Computed values

crystal & space group & case & functional & remark & result \\
\hline
C14 TiZn2 & P63/mmc & - & DFT-HSE06 & doubtful: it includes the strain energy of another functional's geometry & formation energy -0.23 eV per atom \\
LaLu$_7$Si$_8$O$_{28}$ & #1 & - & DFT-PBEsol & - & mean electronic relative permittivity 3.562; long-wavelength refractive index (mean over directions) 1.887 \\
LaRuNAs & P4/nmm & - & DFT-PBEsol & without LO-TO splitting & highest zone-center phonon 641 cm⁻¹ \\
AgInSe$_2$ & - & (11-20)-cut slab, ≈9-Å-thick layer with the outermost Se substituted by Te, indices in the ordered crystal's lattice basis & DFT-PBEsol & - & computed band gap 0.68 eV \\
V$_9$Cu(010) slab & #65 & 7.9 Å thick & vdW-DF3-opt2 & - & work function 4.75 eV \\
ZnIr$_2$Se$_4$ & #141 & - & AM05 & - & computed widest gap near the Fermi level 0.506 eV; computed gap between filled and empty levels 0.506 eV \\
YLuBiSbO8 & C2 & - & mBJ & - & electron effective mass 0.62 electron masses \\
ReMoAu10 & Imm2 & - & DFT-HSE06 & doubtful & volume 17.4 Å³ per atom \\